Simulation summary

We ran r2SCAN on CePtGa (Pnma, no. 62) (remark: metallic, and in good metals electrons carry most of the heat) and found that its ratio of bulk to shear moduli (K/G) is 3.61, its longitudinal wave speed c_L is 3.58 km s⁻¹, its shear sound velocity is 1.61 km s⁻¹, its v_m is 1.81 km s⁻¹, its θ_Debye is 197 K and its lower limit of lattice thermal conductivity is 0.50 W m-1 K-1. We ran r2SCAN on V12RhGa3 (Pmmm, no. 47) and found that its V-3d N(E_F) per eV per V atom is 1.19, its Rh-4d N(E_F) per eV per Rh atom is 0.25, its Ga-4s N(E_F) per eV per Ga atom is 0.020 and its Ga-4p N(E_F) per eV per Ga atom is 0.20.